Simulation summary

gas-phase dissociative electron attachment e⁻ + GeH3(NEtMe) → GeH3 + NEtMe⁻ / CCSD(T)//ωB97X-D3(BJ) (remark: not checked against measurements) / thermochemical threshold energy at 0 K: 2.43 eV
gas-phase dissociative electron attachment e⁻ + TeMe(NCO) → Te(NCO) + CH3⁻ / CCSD(T)//ωB97X-D3(BJ) (remark: not checked against measurements) / thermochemical threshold energy at 0 K: 2.18 eV
capture of a free electron by vapor-phase MoF3(NH2) with dissociation to MoF3⁻ + NH2 / CCSD(T)//ωB97X-D3(BJ) (remark: not checked against measurements; a ground state's spin is unsure) / thermochemical threshold energy at 0 K: 1.60 eV
capture of a free electron by vapor-phase GeCl3(NC4H8) with dissociation to GeCl3⁻ + NC4H8, ligand: pyrrolidino / r2SCAN-D4//ωB97X-D3(BJ) (remark: not checked against measurements) / thermochemical threshold energy at 0 K: -1.00 eV
dissociative electron ionisation of an isolated SeF4 molecule into SeF3⁺, atomic fluorine and 2 outgoing electrons / B2GP-PLYP-D3(BJ)//ωB97X-D3(BJ) (remark: not checked against measurements) / thermochemical threshold energy at 0 K: 12.59 eV
gas-phase ion-pair formation e⁻ + GaF3(OMe2) → GaF2(OMe2)⁺ + F⁻ + e⁻ / B2GP-PLYP-D3(BJ)//ωB97X-D3(BJ) (remark: not checked against measurements) / thermochemical threshold energy at 0 K: 9.22 eV
SiH3⁺ + OH⁻ channel in the electron-impact ion-pair dissociation of gas-phase SiH3(OH) / r2SCAN-D4//ωB97X-D3(BJ) (remark: not checked against measurements) / thermochemical threshold energy at 0 K: 11.71 eV
the gas-phase dissociative electron attachment e⁻ + SiH(OEt)3 → Si(OEt)3⁻ + H / ωB97M-V//ωB97X-D3(BJ) (remark: not checked against measurements) / thermochemical threshold energy at 0 K: 2.59 eV
dissociative electron ionisation of isolated Al(CF3)Cl2 to Al(CF3)Cl⁺ + Cl + 2e⁻ (cation rearranged) / PBE0-D3(BJ)//ωB97X-D3(BJ) (remark: not checked against measurements) / thermochemical threshold energy at 0 K: 11.53 eV
the gas-phase dissociative ionization e⁻ + VBr4 → VBr3⁺ + Br + 2 e⁻ / ωB97M-V//ωB97X-D3(BJ) (remark: not checked against measurements) / thermochemical threshold energy at 0 K: 11.31 eV
reaction C2F3I(g) + e⁻ → CFI⁺(g) + CF2(g) + 2e⁻, parent molecule: trifluoroiodoethylene / r2SCAN-D4//ωB97X-D3(BJ) / thermochemical threshold energy at 0 K: 12.95 eV
process NBr2(g) + e⁻ → NBr(g) + Br⁺(g) + 2e⁻ / CCSD(T)//ωB97X-D3(BJ) (remark: not checked against measurements) / thermochemical threshold energy at 0 K: 13.20 eV